Formula	Case	Theory	Remark	Shortest nonbonded Cl···O distance between adsorbate Cl and surface O [Å]
atomic Cl adsorbed on amorphous SiO2 with 4.1 Si-CH3 per nm²	0.69 adsorbates per nm²	r²SCAN+rVV10	one small patch, and a learned potential made the glass; at best metastable, as a reacted form is lower in r2SCAN+rVV10	2.62